First-principles data

interstitial hydrogen in low-density amorphous InGaZnO4 (5.53 g/cm³) (q = +1, hydroxyl site: O coordinated by Ga (1.95 Å), Zn (2.07 Å), Zn (2.36 Å), next O 2.38 Å away from H) was studied in DFT (r2SCAN) (remark: a learned potential made the glass; this method's wavenumbers just missed their lab check), where its calculated harmonic O-H stretch frequency equals 3732 1/cm, its oxygen–hydrogen bond length equals 0.968 angstrom and its Bader charge of H equals 0.59 e.